formula	symmetry	theory	ΔEf [eV atom⁻¹]
LaCu₃Al₂	Cmmm, no. 65	r2SCAN	-0.4
La₈Ru₃Ir	Cm, no. 8	r2SCAN	-0.3
Tl₃CmCl₆	P2₁/c, no. 14	r²SCAN+rVV10	-1.8
Y₅Bi₃S	P6₃/mcm, no. 193	r²SCAN+rVV10	-1.3
BaPdZrS3	P21/m	r2SCAN	-1.8
C₁₁H₁₁N₃S₂	P1̄, no. 2	r²SCAN+rVV10	0.0
K₂SmYO₄	P2/m, no. 10	r2SCAN	-3.0
La₈Sn₅Sb	I4̄, no. 82	r2SCAN	-1.0